DFT results

transition-state theory on r²SCAN+rVV10 run on amorphous SiO2 with 4.1×10¹⁴ OH/cm², reaction [C11H19O2]* + Ru(tmm)(CO)3 → [C11H19O2]Ru(tmm)(CO)2* + CO (Ru(tmm)(CO)3 = tricarbonyl(trimethylenemethane)ruthenium) at a full inhibitor layer of 2,2,6,6-tetramethyl-3,5-heptanedione (enol) (bound by Hthd + OH* → C11H19O2* + H2O; 1.4 per nm²), less one molecule per cell,, 1.45 nm² cell, gas at 10 Pa (remark: not checked against measurements; from a constrained structure, not a true saddle; one patch of a glass that a learned potential made; the final products' energy is unknown; the slab has a lower form; with estimated vibrations) finished: lg(r_net / s⁻¹) per site, competing pathways excluded, T = 150 °C = -42.5, lg(r_net / s⁻¹) per site, competing pathways excluded, T = 250 °C = -34.7, lg(r_net / s⁻¹) per site, competing pathways excluded, T = 350 °C = -29.3
r2SCAN run on hcp Ru(0001) with 4.0 Cl atoms per nm², deposited at random and annealed, mean of 2 samples, 101 Å² surface cell (remark: the samples are probably one ordered structure) finished: d(Ru–Cl), mean over bonds between added atoms and substrate = 2.49 angstrom
LDA run on Pca2₁ Hf0.5Zr0.5O2 with 6.25% Cr on cation sites, compensated by vacancies on 1.56% of O sites, stress-free, one quasi-random Hf15Zr15Cr2O63 cell, uniform polarization reversal with oxygen crossing the cation planes, through Pbcm (remark: not checked against measurements) finished: ferroelectric switching barrier = 178.3 meV per formula unit, energy difference between the reversed and initial states at fixed dopant positions = 28.5 meV per formula unit, ½ΔP on switching, c-axis component = 73.5 μC/cm2
transition-state theory on optB88-vdW//r²SCAN+rVV10 run on amorphous HfO2 with 6.7×10¹⁴ OH/cm², reaction O-H* + Hf(NMe2)4 → O-Hf(NMe2)3* + HNMe2 (Hf(NMe2)4 = tetrakis(dimethylamido)hafnium) at a full inhibitor layer of hexanethiol (bound by HexSH + OH* → C6H13S* + H2O; 4.2 per nm²), 1.19 nm² cell, gas at 10 Pa (remark: not checked against measurements; a higher saddle may lie on the way; from a constrained structure, not a true saddle; one patch of a glass that a learned potential made; the top may be a constrained point on the way into the layer; with estimated vibrations) finished: log10 of the first-order rate constant for reaction of the adsorbed species, in s⁻¹, at 250 °C = -22.5